Crystal; Space group; System; Functional; Remark; Result
Sn2IrNi(101) surface; Pnnm, #58; no spin; r2SCAN+rVV10; -; surface energy γ 1.65 J/m2
Pd16Hf5ScSi7; I4mm, #107; -; LDA; -; K_0 209 GPa
CoZn; P4/mmm; -; r2SCAN; -; cell volume per atom 12.1 Å3/atom
AlTiO3F; P42/m; -; r2SCAN; -; K_0 162 GPa
Nb14Ba4O23; Cmmm, #65; point defect Va_{O}^{0}; r2SCAN; -; M_tot(with vacancy) − M_tot(pristine) 0.95 μB
Sn2HgCaP2; P-3m1, #164; -; r2SCAN; -; "shear modulus G 18 GPa; modulus of elasticity 44 GPa"
GaK3As2; Ibam, #72; -; HSE06+D3; -; magnetization M 0.00 μB/atom
HgTa2Hf; P4/nmm, #129; -; r2SCAN; -; heat of formation -0.01 eV atom⁻¹
SrBaTe2; R-3m, #166; -; r2SCAN+rVV10; -; cell volume per atom 40.0 Å3/atom
TiHf3O8; P-1, #2; -; r2SCAN; -; cell volume per atom 11.1 Å3/atom
CuSi2N3; Cmc21, #36; -; HSE06; -; calculated energy gap 3.48 eV
CdCa9O10; C2/m, #12; -; G0W0 with the Bethe-Salpeter equation (from r2SCAN); -; "calculated optical band gap (G0W0-BSE) 4.74 eV; calculated binding energy of the exciton associated with the optical gap 0.75 eV"
Ga3Mg2Ag2NaS8; P2, #3; -; HSE06; -; heat of formation -0.95 eV atom⁻¹
TiSn2O6; Pbcn; (010) surface; r2SCAN; -; surface energy γ 1.46 J/m2
Ni4ZrScLa2; Pmm2, #25; -; r2SCAN; -; "crystallographic density D_x 6.84 g/cm^3; decomposition energy (negative if stable) 57 meV/atom; atomisation energy per atom 4.84 eV atom⁻¹; density of states at the Fermi level 0.66 per eV per atom"
NiMgLi8; P4/nmm, #129; -; r2SCAN; -; heat of formation 0.01 eV atom⁻¹
TaO5N; Immm, #71; -; HSE06; -; calculated energy gap 4.52 eV
BeCdSe2; Pna21, #33; -; a search for surface states (r2SCAN+rVV10); may differ on a face or cut of like energy; "calculated extent of unoccupied surface states into the band gap 0.00 eV; calculated band gap narrowing due to occupied surface states 0.00 eV; calculated energy range of the band gap covered by surface states 0.00 eV"
FeTiSb(101) surface; P42/mmc, #131; -; r2SCAN; -; surface energy γ 1.40 J/m2
MgCs3Cl5; I4/mcm, #140; -; r2SCAN+U, scaled to measurement; -; Mn²⁺ emission energy (r2SCAN+U) 2.33 eV
Au2Rh2NbTi2; I4/mmm, #139; -; r2SCAN; -; calculated energy gap 0.00 eV
ZnSeO4; Pnma, #62; -; r2SCAN+rVV10; -; "shear modulus G 36 GPa; modulus of elasticity 93 GPa"
Hf11PdO24; P1, #1; -; r2SCAN; -; magnetization M 0.00 μB/atom
Zr4Co2N; Fd-3m; -; r2SCAN; -; "maximum local magnetic moment 1.32 μB; μ_0M 0.00 T; absolute spin polarisation at the Fermi level 0.00 %; FM stabilisation energy against the most favourable competing order -48 meV per magnetic atom"